{"compound": "aqueous-phase [Mn(H3SiO4)(H2O)5]+", "system": "octahedral, sextet, ligand bound by 1 O, protonated at O ×3; ligand, in any protonation state: silicate", "method": "ωB97M-V/SMD//B3LYP-D4 with no outer waters", "Wiberg index of the manganese–oxygen bond to the ligand": 0.26, "Mn–OH₂ bond order (Wiberg)": 0.14}